{"formula": "Au at the Σ11 (332)[1-10] STGB in bcc Mo", "case": "1 solute atom per 0.93 nm²", "xc": "r2SCAN", "remark": "not checked against measurements", "solute segregation energy at the fracture surface, lowest-energy site of both surfaces, relative to a substitutional site in bulk Mo (negative means attraction to the surface) [eV]": -2.16}
{"formula": "Ge solute atom at a CSL interface of Mo(110) and Ru(0001)", "case": "one impurity atom per 1.05 nm², near-coincidence match of 15:16 surface cells, in-plane rotation 24.7°, misfit accommodated by straining the ruthenium 3% and 0.9%", "xc": "r2SCAN", "remark": "not checked against measurements; an idealized interface, with no sites tried inside the Ru", "free-surface segregation energy of a solute from a substitutional site in bulk Mo to the Mo fracture surface (negative if bound) [eV]": -1.66}
{"formula": "Ni at the coincidence interface of Mo(110) with TiN(001)", "case": "one solute atom per 0.84 nm², matched at 12:10 surface cells, rotated by 26.2°, TiN strained by -1.9% and -4.1%", "xc": "r2SCAN", "remark": "not checked against measurements; an idealized interface, with no sites tried inside the TiN; the fracture surfaces are metastable", "free-surface segregation energy of a solute from a substitutional site in bulk Mo to the Mo fracture surface (negative if bound) [eV]": -2.16}